Simulation summary

According to r²SCAN+rVV10, the band of the O-H stretch of hydrogen-bonded OH bonded to Mo (one mode per cell) at the reacting site after the step O-MoOCl3* + H2O → O-MoOCl2(OH)* + HCl (earlier: MoOCl4 binds at O-H and loses Cl as HCl) on α-cristobalite SiO2(101) with 4.9 single silanols per nm² (1.6 nm² cell) (remark: such values missed their lab check in r2SCAN+rVV10; the product may have lower forms; rough for a hydrogen-bonded group) has an anharmonic frequency (Morse estimate) of 2828 cm^-1.

According to r²SCAN+rVV10, the band of the N-H stretch of weakly hydrogen-bonded NH2 bonded to Si (one mode per cell) at the reacting site before the step N-HfCl2(NH2)* + NH3 → N-HfCl(NH2)2* + HCl (earlier: HfCl4 binds at N-H and loses Cl as HCl, then NH3 replaces the grafted group's Cl with NH2, releasing HCl) on β-Si3N4(0001) with 6.0 NH2/nm² and 6.0 NH/nm² (1.5 nm² surface cell) (remark: such values missed their lab check in r2SCAN+rVV10; rough for a hydrogen-bonded group) has an anharmonic frequency (Morse estimate) of 3179 cm^-1.